BLYP gives TiP in No. 225 (lattice fixed to that of ScP) a bulk modulus of 50 GPa.
HSE06 hybrid DFT gives BeCu3Te4 in No. 215 a formation energy of -0.15 eV per atom.
vdW-DF3-opt1 gives In2Se in No. 42 a density of states within about 0.2 eV of the Fermi level of 0.255 states/eV per atom and a mean Fermi velocity of 6.655 10⁵ m/s.
DFT-LDA gives Mg2MnIBr5 in No. 8 (without spin polarization) (remark: doubtful: it includes the strain energy of another functional's geometry) an energy relative to the ferromagnetic start of 1572 meV per Mn atom.